formula; space group; system; functional; remark; top optical phonon [cm⁻¹]
orthorhombic lithium cadmium tin sulfide Li₂CdSnS₄; Pmn2₁; under biaxial strain of +2.4% in the (001) plane; r²SCAN; without LO-TO splitting; 379
Al3In; I4/mmm; +2% biaxial strain in the (001) plane; PET-OMat-S (machine-learned potential); without LO-TO splitting; 236